| crystal | system | method | remark | result |
|---|---|---|---|---|
| the reaction MoF5* → MoF4* + F* on Mo(110) precovered with 10.7 NH per nm² | 1.12 nm² cell | r2SCAN+rVV10//rev-vdW-DF2 | the same calculation in rev-vdW-DF2 missed its lab check on clean surfaces' barriers; the barrier may be too high, as the path starts above the reactants' lowest state; the saddle has no imaginary mode on a rigid slab; the layer rearranges into a higher form than its reference, and a lower one may exist | transition-state energy relative to the gas-phase reactant -2.46 eV; difference in gas-referenced transition-state energy between the covered and clean surfaces (covered − clean) 1.98 eV |
| the reaction RuCl2(CO)3* → RuCl2(CO)2* + CO* on Ru(0001) precovered with 3.9 Cl per nm² | 1.02 nm² cell | optB88-vdW//rev-vdW-DF2 | the same calculation in rev-vdW-DF2 missed its lab check on clean surfaces' barriers; the saddle has no imaginary mode on a rigid slab; the layer rearranges into a higher form than its reference, and a lower one may exist; any barrier to entering the layer is left out | transition-state energy relative to the gas-phase reactant -3.78 eV |
| reaction Ir(Me-amd)(CO)2* → Ir(CO)2* + Me-amd* on Ir(111) precovered with 15.5 Zn per nm² | 1.61 nm² cell, Me-amd: N,N'-dimethylacetamidinate | RPBE//rev-vdW-DF2 | DFT didn't follow the whole path | transition-state energy relative to the gas-phase reactant 0.99 eV; difference in gas-referenced transition-state energy between the covered and clean surfaces (covered − clean) 1.64 eV |